ordered Ge0.5Si0.5 (P2_1, #4) | r²SCAN | volume: 21.4 Å³/atom
(021)-oriented Sn2PdSrO6 surface (Cmmm, #65) | r2SCAN+rVV10 | surface energy: 0.99 J/m2
C15 Rh2Lu (Fd-3m, #227) | r²SCAN | calculated band gap: 0.00 eV; vs measured: band gap 0 eV (Laves, a metal, no gap)
SnGaCuS4 (I-4, #82) | HSE06 | energy of formation: -0.57 eV/atom